According to rev-vdW-DF2, one nickel atom on an unsupported 1H-phase NbS2 monolayer with one sulfur vacancy on the upper side (transition state for permeation through the layer) has an energy cost of deforming the sheet of 2.63 eV.
According to ωB97X-D3(BJ), gaseous FeBr2(CO)⁻ (quartet, anion of: dibromo(carbonyl)iron) has a distance from central Fe to ligand Br of 2.421 Å, a d(Fe–C) of 1.813 Å, a ∠Br–Fe–Br of 126 degrees and a Br–Fe–C valence angle of 117 degrees.
At the DFT-PBEsol level, wurtzite Al0.75Sc0.25N doped with Ca on 6.25% of cation sites and charge-compensated by vacancies on 2.08% of the N sites (fully relaxed Al33Sc12Ca3N47 supercell, one special quasi-random structure) (remark: the same calculation in r2SCAN+rVV10 missed its lab check) shows a kt2 (electromechanical coupling) of 21.8 %.
At the DFT (r2SCAN) level, a Re_Zn center in ZnO (zinc oxide) shows a rhenium Bader net charge at a total defect charge of +4 of 2.73 e and a rhenium Bader net charge at a total defect charge of +3 of 2.45 e.